We ran HSE06 on wurtsalt ZnZrN<sub>2</sub> (space group P3m1) and found that its calculated smallest direct gap is 3.96 eV, its density is 6.26 g/cm³ and its energy relative to the most stable decomposition products is -37 meV atom⁻¹. When Sc3TiN4 (space group Cmmm) (spin-orbit: if heavy) is calculated with r2SCAN with the coupling to phonons, the γ (r2SCAN, with SOC correction if any) is 4.37 mJ/(mol K²). We ran r2SCAN on FeAl4Si (space group I4/mcm) and found that its modulus of rigidity is 68 GPa and its Young's modulus (Y) is 170 GPa. When the (011) surface of Rh4GeAs3 (space group Pm) is calculated with r2SCAN, the surface energy is 1.1 J m-2.